Computed values

Task: estimate the LAK on r²SCAN geometries result for a Ga atom (bonded to 4 O at 1.83 to 1.87 Å) (the 3rd highest in coupling of 3 such) in amorphous Ga-Zn oxide (Ga:Zn = 5:1) (defect-free, quenched sample 4) (remark: such values missed their lab check; a learned potential made the glass).
Answer: ⁷¹Ga C_Q -17.0 MHz

Q: What does LAK on r²SCAN geometries give for a Ga atom (bonded to 5 O; 2.92 Å from the defect) at interstitial H (charge +1; as a hydroxyl; nearest metals Ga at 2.3 Å, Ga at 2.6 Å, Ga at 2.7 Å, Ga at 2.7 Å and Ga at 2.9 Å) in Ga$_2$O$_3$ in the amorphous phase (remark: such values missed their lab check; a learned potential made the glass)?
A: The ⁷¹Ga C_Q is 11.4 MHz.

Task: estimate the LAK on r²SCAN geometries result for a Ga atom (bonded to 4 O at 1.81 to 1.89 Å) (the lower in coupling of 2 such) in amorphous In-Ga-Zn oxide (In:Ga:Zn = 1:4:1) (defect-free, quenched sample 8) (remark: such values missed their lab check; a learned potential made the glass).
Answer: ⁷¹Ga C_Q -22.5 MHz

Q: What does LAK on r²SCAN geometries give for a Ga atom (bonded to 4 O; 3.92 Å from the defect) at an O vacancy holding two H (charge +2; as one H on metal and a hydroxyl; the missing O was bonded to 1 In and 2 Ga; nearest metals Ga at 1.8 Å, Ga at 1.9 Å, In at 2.3 Å, Ga at 3.1 Å and Ga at 3.3 Å) in amorphous indium gallium oxide with an atomic In:Ga ratio of 1:5 (remark: such values missed their lab check; a learned potential made the glass)?
A: The ⁷¹Ga C_Q is 7.4 MHz.

Task: estimate the r²SCAN result for a Ga atom (bonded to 4 O; 3.50 Å from the defect) at interstitial H (charge -1; as H on metal; nearest metals Ga at 1.6 Å, Ga at 3.3 Å, Ga at 3.4 Å, Ga at 3.5 Å and Ga at 3.5 Å) in amorphous gallium zinc oxide with an atomic Ga:Zn ratio of 2:1 (remark: such values missed their lab check; a learned potential made the glass; usually not the lowest form at this charge).
Answer: ⁷¹Ga C_Q 13.1 MHz and electric field gradient asymmetry parameter 0.59

Task: estimate the r²SCAN result for a Ga atom (bonded to 4 O; 3.85 Å from the defect) at interstitial H (charge +1; as a hydroxyl; nearest metals Zn at 2.4 Å, In at 2.5 Å, Zn at 2.6 Å, Ga at 2.8 Å and Zn at 3.5 Å) in amorphous In-Ga-Zn oxide (In:Ga:Zn = 1:3:2) (remark: such values missed their lab check; a learned potential made the glass).
Answer: ⁷¹Ga C_Q 20.3 MHz and electric field gradient asymmetry parameter 0.34

Q: What does LAK on r²SCAN geometries give for a Ga atom (bonded to 5 O at 1.87 to 2.12 Å) (the lower in coupling of 2 such) in amorphous indium gallium oxide with an atomic In:Ga ratio of 1:2 (quenched, defect-free, sample ID 3) (remark: such values missed their lab check; a learned potential made the glass)?
A: The ⁷¹Ga C_Q is -14.5 MHz.

Task: estimate the HSE06 on r²SCAN geometries result for a Ga atom (bonded to 4 O; 3.49 Å from the defect) at an O vacancy holding one H (charge -1; as H on metal; the missing O was bonded to 1 In, 1 Ga and 1 Zn; nearest metals Ga at 1.8 Å, Zn at 2.1 Å, In at 2.6 Å, Zn at 3.0 Å and Ga at 3.2 Å) in non-crystalline In–Ga–Zn oxide with [In]:[Ga]:[Zn] = 1:2:1 (remark: such values missed their lab check; a learned potential made the glass; it may ionize in a larger cell; metals trap two of the electrons, and in HSE06 such forms are almost never as stable as charge +1).
Answer: ⁷¹Ga C_Q 23.0 MHz